Simulation summary

Crystal & Symmetry & System & Method & Remark & Result \\
\hline
AlAs & F-43m & chlorine hopping between interstitial positions, zinc-blende, q = -1 & DFT-r2SCAN & r2SCAN's barrier changed by -0.40 eV from the smaller supercell to the larger, so it may not be converged in the cell's size & migration barrier for 3D diffusion 1.24 eV \\
O2Ti & P42/mnm & migration of the Cl(O)–V(O) pair, rutile, q = +3 & DFT-r2SCAN & - & migration barrier for 3D diffusion 1.75 eV; highest transition state energy for dopant hopping 0.51 eV \\
SZn & F-43m & ruthenium hopping between interstitial positions, zinc-blende, q = 0, unpaired electrons: 2 & DFT-HSE06 & - & migration barrier for 3D diffusion 0.70 eV \\
Si & - & fluorine hopping between interstitial positions, diamond-cubic, q = -1 & DFT-HSE06 & not checked against measurements & activation energy for 3D migration 0.62 eV \\
In2O3 & Ia-3 & manganese hopping between interstitial positions, bixbyite, q = +2, unpaired electrons: 5 & DFT-r2SCAN & - & migration barrier for 3D diffusion 0.74 eV \\
O2Sn & - & fluorine hopping between interstitial positions, rutile, q = +1 & DFT-r2SCAN & this method missed its lab check & diffusion barrier along [1 1 0] 1.61 eV \\
Al & Fm-3m & boron hopping between interstitial positions, fcc & DFT-r2SCAN & - & migration barrier for 3D diffusion 1.02 eV \\
Ga2O3 & - & tantalum hopping between interstitial positions, β-phase, q = +3 & RPA+ on HSE06's orbitals & In r2SCAN a form with the displaced host atom further from the guest, or the host further rearranged, lies up to 0.5 eV below the lowest compact form; this method missed its lab check & diffusion barrier along [0 0 1] 1.40 eV \\
La2O3 & P-3m1 & helium hopping between interstitial positions, hexagonal, q = 0 & DFT-HSE06 & The lowest form's or the saddle's largest moves, in the smaller cell and then in HSE06, add up to over 0.8 Å, so HSE06's value is less sure & migration barrier in the (0 0 1) plane 1.06 eV \\
CaF2 & - & oxygen hopping between interstitial positions, fluorite-type, q = 0 & DFT-HSE06 & this method missed its lab check & activation energy for 3D migration 0.48 eV \\
BrRb & - & bromine vacancy diffusion, rock-salt, q = +1 & CCSD(T) embedded in RPA+ & - & migration energy for a single jump over the shortest distance (4.90 Å) 0.68 eV \\
BN & - & Al migration by the vacancy mechanism, zinc-blende, on B's site, paired with a vacancy of B, charge -3 & DFT-HSE06 & this method missed its lab check & activation energy for 3D migration 3.36 eV \\
C & - & arsenic hopping between interstitial positions, diamond-cubic, q = -1 & DFT-r2SCAN & The program warned of excitonic_instability at the lowest form or on the highest hop, so an electronic state may not be the lowest; At the highest saddle the closed shell isn't the lowest electronic state; If the spin changes on the way, to 2 unpaired electrons, the barrier in r2SCAN could be as low as 7.31 eV; If the spin changes on the way, to 2 unpaired electrons, the barrier in HSE06 could be as low as 7.57 eV & activation energy for 3D migration 8.02 eV \\
InP & - & fluorine hopping between interstitial positions, zinc-blende, q = -1 & DFT-r2SCAN & not checked against measurements & activation energy for 3D migration 1.10 eV \\
Si3N4 & P63/m & Ar migration by the interstitial mechanism, β-phase, charge 0 & DFT-HSE06 & - & migration energy barrier along the [0 0 1] direction 0.05 eV \\
stannite Cu2CdSiTe4 & I-42m & Cu migration by the interstitial mechanism, charge: 1, path: the easiest & r2SCAN+rVV10 on a learned potential's paths & - & Em 0.09 eV \\
HfO2 & - & silver hopping between interstitial positions, monoclinic, q = +2, unpaired electrons: 1 & RPA+ on HSE06's orbitals & The program warned of lost_moment; this method missed its lab check & migration barrier in the (1 0 0) plane 3.00 eV \\
OZn & - & beryllium hopping between interstitial positions, wurtzite, q = +2 & DFT-HSE06 & this method missed its lab check & migration barrier in the (0 0 1) plane 0.77 eV \\
Ge & - & gold hopping between interstitial positions, diamond-cubic, q = +1 & DFT-r2SCAN & - & activation energy for 3D migration 0.25 eV \\
HfSiO4 & I41/amd & Au migration by the interstitial mechanism, zircon-type, charge -1 & DFT-r2SCAN & - & migration energy barrier along the [0 0 1] direction 0.39 eV; 3D migration energy Em (upper bound) 1.04 eV \\
MgO3Se & Pnma & magnesium hopping between interstitial positions, ion charge: 2, path: the easiest & r2SCAN on a learned potential's paths & - & Em 0.51 eV \\
HgCd7Te8 & F-43m & Cd migration by the vacancy mechanism, charge: 2, path: the easiest & r2SCAN+rVV10 on a learned potential's paths & - & Em 1.01 eV \\
O3Y2 & - & silicon hopping between interstitial positions, bixbyite, q = 0 & RPA+ on HSE06's orbitals & this method missed its lab check & activation energy for 3D migration 1.51 eV \\
Cu2S3Si & Cmc21 & copper hopping between interstitial positions, ion charge: 1, path: the easiest & HSE06 on a learned potential's paths & - & Em 0.09 eV \\
GeSi & - & potassium hopping between interstitial positions, ordered zinc-blende, q = +1 & RPA+ on r2SCAN's orbitals & - & activation energy for 3D migration 1.51 eV \\
GaP & - & zirconium hopping between interstitial positions, zinc-blende, q = 0, unpaired electrons: 2 & RPA+ on HSE06's orbitals & - & activation energy for 3D migration 1.55 eV \\
Si2Ti & Fddd & migration of the Zr(Ti)–V(Ti) pair, C54 & DFT-r2SCAN & - & migration barrier for 3D diffusion 3.97 eV; highest transition state energy for dopant hopping 3.97 eV \\
Sn3Bi2Sb6 & R-3m & Sb migration by the vacancy mechanism, path: the easiest & r2SCAN+rVV10 on a learned potential's paths & - & Em 0.68 eV \\
ZnTe & - & H migration by the interstitial mechanism, zinc-blende, charge +1 & DFT-r2SCAN & this method missed its lab check & activation energy for 3D migration 0.46 eV \\
GaAs & F-43m & P migration by the interstitial mechanism, zinc-blende, charge -1 & DFT-HSE06 & - & migration barrier for 3D diffusion 0.92 eV \\
MgO & - & H migration by the interstitial mechanism, rock-salt, charge +1 & RPA+ on HSE06's orbitals & this method missed its lab check & activation energy for 3D migration 0.42 eV \\
Li2TaNbO6 & R3 & Li migration by the interstitial mechanism, charge: 1, path: the easiest & r2SCAN on a learned potential's paths & - & Em 0.79 eV \\